Computed values

| Formula | Symmetry | System | Method | Remark | ω_max(Γ) [cm-1] |
|---|---|---|---|---|---|
| D03 triiron aluminide | - | (111) in-plane biaxial strain of +3.6% | r²SCAN | without LO-TO splitting | 362 |
| VRhSn | F-43m | - | r²SCAN | without LO-TO splitting | 228 |
| TiNbNi2Zn2 | P-3m1 | at p = 5 GPa | GGA-PBEsol | without LO-TO splitting | 332 |
| MgNb2B6 | P6/mmm | - | GGA-PBEsol | without LO-TO splitting | 874 |
| Cu3AsSe4 | P-43m | at p = 1 GPa | DFT-LDA | without LO-TO splitting | 236 |
| Ti4RhPd | P4/mmm | (001) in-plane biaxial strain of -3% | r²SCAN | without LO-TO splitting | 331 |
| In5GaAs3Sb3 | P3m1 | - | GGA-PBEsol | without LO-TO splitting | 236 |
| TiSe2 (titanium(IV) selenide) | P6_3mc | (0001) in-plane biaxial strain of -0.8% | HSE06+D3(BJ) | without LO-TO splitting | 358 |